GGA-PBEsol gives a (110)-oriented surface of CuY₅Te₄ (I4/m, No. 87) (13.4 Å film) a surface energy σ of 0.65 J m⁻². GGA-PBEsol predicts that a (010)-oriented surface of In₂CuSe₃Cl (Cm, No. 8) (4.1 Å film) has a surface energy σ of 0.33 J m⁻². PET-OMat-S (machine-learned potential) predicts that the (100) surface of Au5Ag4 (I4/mmm) (13.0 Å film) has a surface energy σ of 0.91 J m⁻². WC predicts that a (001)-oriented surface of HfGe (Fm3̄m, No. 225) (21.5 Å film) (remark: doubtful: it includes the strain energy of another functional's geometry) has a surface energy σ of 1.07 J m⁻². r²SCAN+rVV10 predicts that a (101̄0)-oriented surface of SnNiY (P6̄2m, No. 189) (12.5 Å film) (remark: doubtful: it includes the strain energy of another functional's geometry) has a surface energy σ of 1.68 J m⁻². r²SCAN gives the (100) surface of BaZn2InSn (P4/nmm) (9.3 Å film) a surface energy σ of 0.73 J m⁻². r²SCAN+D3(BJ) predicts that the (101) surface of LaZnPO (P4/nmm) (10.9 Å film) (remark: doubtful: it includes the strain energy of another functional's geometry) has a surface energy σ of 1.10 J m⁻². HSEsol+SOC predicts that a (100)-oriented surface of ZnHfMg (P4/nmm, No. 129) (9.6 Å film) (remark: doubtful: it includes the strain energy of another functional's geometry) has a surface energy σ of 1.50 J m⁻². r²SCAN+SOC predicts that the (010) surface of Zr3Pt3ZnAl2 (Amm2) (18.3 Å film) (remark: doubtful: it includes the strain energy of another functional's geometry) has a surface energy σ of 2.17 J m⁻². MS1 predicts that the (100) surface of Ni2Si (P4/nmm) (15.3 Å film) (remark: doubtful: it includes the strain energy of another functional's geometry) has a surface energy σ of 2.06 J m⁻². GGA-PBEsol predicts that a (111)-oriented surface of WFr₂Br₆ (Fm3̄m, No. 225) (12.3 Å film) has a surface energy σ of 0.08 J m⁻². HSE predicts that a (112̄0)-oriented surface of AlGa₂BAs₄ (R3m, No. 160) (3.9 Å film) has a surface energy σ of 0.44 J m⁻². HSE gives the (100) surface of Fr5Br4I (Immm) (5.2 Å film) a surface energy σ of 0.13 J m⁻². PET-OMAD-S (machine-learned potential) predicts that a (112̄0)-oriented surface of AlGa₄N₂As₃ (R3m, No. 160) (7.3 Å film) has a surface energy σ of 0.20 J m⁻². LDA gives the (10-10) surface of PbSe (P63/mmc) (10.9 Å film) (remark: doubtful: it includes the strain energy of another functional's geometry) a surface energy σ of 0.41 J m⁻². HSE gives a (100)-oriented surface of PdY₂Ge₂ (P4/mbm, No. 127) (10.1 Å film) (remark: doubtful: it includes the strain energy of another functional's geometry) a surface energy σ of 1.27 J m⁻². HSE gives the (110) surface of Ca2BiAs (P4/mmm) (5.0 Å film) (remark: doubtful: it includes the strain energy of another functional's geometry) a surface energy σ of 0.42 J m⁻². PET-OMat-S (machine-learned potential) gives a (112̄0)-oriented surface of Sn₆Cu₃AuCo₂ (P312, No. 149) (3.5 Å film) a surface energy σ of 0.79 J m⁻². PET-OMat-S (machine-learned potential) predicts that a (001)-oriented surface of Zn₄Au₂Zr₃ (C2/m, No. 12) (21.0 Å film) has a surface energy σ of 1.23 J m⁻². r²SCAN predicts that the (110) surface of Ti2TaRh3 (P4/mmm) (4.1 Å film) has a surface energy σ of 2.20 J m⁻². GGA-PBEsol gives a (100)-oriented surface of PtCoW₂ (I4/mmm, No. 139) (5.6 Å film) a surface energy σ of 3.46 J m⁻². HSE gives a (110)-oriented surface of AgCoHf₄ (P4/mmm, No. 123) (6.7 Å film) (remark: doubtful: it includes the strain energy of another functional's geometry) a surface energy σ of 2.07 J m⁻². r²SCAN predicts that a (010)-oriented surface of Zn₅AuCa₆ (Cmmm, No. 65) (15.3 Å film) has a surface energy σ of 0.76 J m⁻². r²SCAN gives the (11-20) surface of Ag6Al (R-3) (7.6 Å film) a surface energy σ of 1.09 J m⁻².